Calculated properties

Crystal & Case & Method & Remark & Shortest O_ads–Ta_surf bond distance [Å] \\
\hline
Si(OEt)4 adsorbed on bare cubic TaN(100), distorted & molecularly adsorbed at 0.65 per nm² & vdW-DF2 & the thin slab distorts; the surface is metastable, as it has a lower form & 2.24 \\